formula & space group & functional & calculated VBM–CBM gap [eV] \\
\hline
CeCsSe4Si & P212121, No. 19 & HSE06 & 3.1 \\